DFT results

Q: What does SOGGA give for cubic Fe3As (space group Pm-3n, no. 223)?
A: The heat of formation is -0.1 eV/atom.

Task: estimate the HSE result for hexagonal RbY2TlSe4 (space group P-6m2, no. 187).
Answer: heat of formation -1.8 eV/atom

Q: What does PBEsol+D3(BJ) give for Na3PTe4 (space group Pmn21) (remark: doubtful: it includes the strain energy of another functional's geometry)?
A: The heat of formation is -0.4 eV/atom.

Task: estimate the GGA-PBEsol result for rhombohedral Cd2BiSbO6 (space group R-3, no. 148).
Answer: heat of formation -1.3 eV/atom

Task: estimate the r2SCAN+rVV10 result for monoclinic ordered MoSe0.75Te1.25 (space group Cm, no. 8).
Answer: heat of formation -0.5 eV/atom

Q: What does vdW-DF-C09 give for HgGaC4N4S4 (space group I-4) (remark: doubtful: it includes the strain energy of another functional's geometry)?
A: The heat of formation is 0.2 eV/atom.

Task: estimate the GGA-PBEsol result for trigonal ScTlSe2O8 (space group P-3m1, no. 164).
Answer: heat of formation -1.4 eV/atom

Q: What does r²SCAN give for tetragonal TaCo2 (space group I41/amd, no. 141) (remark: doubtful: it includes the strain energy of another functional's geometry)?
A: The heat of formation is -0.1 eV/atom.

Task: estimate the MACE-MPA-0 (machine-learned potential) result for tetragonal Mn2Fe5Ni (space group P4mm, no. 99).
Answer: heat of formation 0.1 eV/atom

Q: What does r²SCAN give for orthorhombic Ca3SnF2 (space group Cmcm, no. 63)?
A: The heat of formation is -2.5 eV/atom.

Task: estimate the GGA-PBEsol result for monoclinic ordered In0.125Al0.875As0.875Sb0.125 (space group Cm, no. 8).
Answer: heat of formation -0.4 eV/atom

Task: estimate the MS-B86bl result for orthorhombic Au3InSb2 (space group Cmcm, no. 63) (remark: doubtful: it includes the strain energy of another functional's geometry).
Answer: heat of formation -0.2 eV/atom